Simulation summary

amorphous ZrO2 on an amorphous SiO2 substrate, Zr atom (bonded to 7 O at 2.01 to 2.40 Å; 3.0 Å into the amorphous ZrO2 from the interface) in a stack by HSE06 ΔSCF (remark: atoms' shifts narrowly missed their lab check; one small model of the interface) => Zr 3d CLS vs. mean BE inside a-ZrO2 -0.17 eV
monoclinic zirconia (P21/c, No. 14), Ga–vacancy complex (GaZr–VO), charge -1, on the O site with 3 Zr at 2.05 to 2.16 Å, atom: Zr with 6 O at 2.00 to 2.26 Å, 2.2 Å from the defect by HSE06 ΔSCF on r2SCAN geometries (remark: such values missed their lab check, which had only other elements) => Zr 3d core-level shift (CLS) referenced to the ideal bulk crystal -0.48 eV
orthorhombic Hf0.5Zr0.5O2(100) on amorphous SiO2, Zr atom (bonded to 7 O at 2.03 to 2.26 Å; 5.4 Å from the defect's centre; 6.3 Å into the orthorhombic Hf0.5Zr0.5O2 from the interface) at interstitial H (charge +1; 2.2 Å into the orthorhombic Hf0.5Zr0.5O2 from the interface) in a stack by r2SCAN ΔSCF on HSE06 geometries (remark: atoms' shifts narrowly missed their lab check; one small model of the interface; the alloy is an ordered stand-in) => EB(Zr 3d, with defect) − EB(Zr 3d, same atom without defect) 0.15 eV
amorphous ZrO2 film with TiN(001) top and bottom electrodes and 5.2 × 10¹⁴ cm⁻² of extra oxygen, Zr atom (bonded to 7 O at 2.05 to 2.29 Å; 3.6 Å into the amorphous ZrO2 from the electrode's outer plane) in a stack by r2SCAN ΔSCF (remark: atoms' shifts narrowly missed their lab check; one small model of the interface; the shift's zero is unsure by a few tenths of an eV) => Zr 3d peak shift toward higher binding energy from the average position in a-ZrO2 at 3 to 5.5 Å from the metal surface -0.23 eV
ordered Hf0.5Zr0.5O2 (Pc, No. 7), vacancy–vacancy complex (VO–VO), polar orthorhombic phase, Hf and Zr in alternate (001) planes, charge 0, on the O site with 2 Hf at 2.12 to 2.24 Å and 2 Zr at 2.15 to 2.26 Å, atom: Zr with 5 O at 2.03 to 2.24 Å, 2.1 Å from the defect by HSE06 ΔSCF on r2SCAN geometries (remark: such values missed their lab check, which had only other elements) => Zr 3d core-level shift (CLS) referenced to the ideal bulk crystal -1.76 eV
low quartz (silica), Zr–Na complex (Zr(Si)–Na(i)), charge +1, atom: Zr with 4 O at 1.92 to 1.98 Å, part of the defect by r2SCAN ΔSCF (remark: such values missed their lab check, which had only other elements) => Zr 3d XPS chemical shift vs. Zr on the Si site (q = 0) 1.13 eV, Zr 3d BE shift due to initial-state effects, relative to the Zr-on-Si defect at q = 0 1.17 eV, final-state component of the Zr 3d CLS (vs. Zr_Si with q = 0) -0.04 eV